PBEsol0 run on NaBO2 in No. 15 finished: calculated band-gap energy = 7.45 eV
PBEsol+D3 run on Cs2SrCdCl6 in No. 225, (110) plane strained biaxially by +1.6%, remaining dimensions unchanged finished: E(ε) − E(0) = 3.626 meV atom⁻¹, mean in-plane stress (negative in compression) = 1.122 GPa
OFR2 run on PdSiGe in No. 31 finished: formation energy = -0.22 eV atom⁻¹
DFT (PBEsol) run on B3P2Bi in No. 156 finished: mean density of states in a window of roughly ±0.4 eV centred on EF = 0.099 states/eV per atom
vdW-DF2 run on RbAgF2 in No. 166 finished: bulk modulus K = 25 GPa
DFT (PBEsol) run on antiperovskite Ce3InN finished: frequency of the lowest Γ-point optical mode (negative values denote imaginary frequencies) = 94.98 cm-1
HSEsol run on Nb2Ag in P4/nmm finished: volume per atom = 17.3 Å³ per atom
evGW0@PBEsol run on BaScSiF in No. 129, (100) plane strained biaxially by +1.5%, remaining dimensions unchanged finished: calculated band-gap energy = 1.77 eV
PET-OMat-S (machine-learned potential) run on MoTaNbC3 in No. 164 finished: frequency of the lowest Γ-point optical mode (negative values denote imaginary frequencies) = -43.97 cm-1
HSE06 hybrid DFT run on TaNb2Pd6Al3 in No. 65 finished: mean density of states in a window of roughly ±0.4 eV centred on EF = 0.479 states/eV per atom, largest normal-mode wavenumber at the simulation cell's Brillouin-zone center = 330.0 cm-1, energy of mixing ΔE_mix (reference states: NbPd2Al and TaPd2Al, both in space group P4/mmm) = -2.603 meV atom⁻¹
HSE06 hybrid DFT run on TaV3Ge2C2 in No. 156 finished: calculated band-gap energy = 0.00 eV
r2SCAN meta-GGA run on Fr2CsAgF6 in No. 225 finished: lattice parameter a = 9.676 Å, mass density = 5.871 g/cm³, average nearest-neighbour interatomic distance = 2.425 Å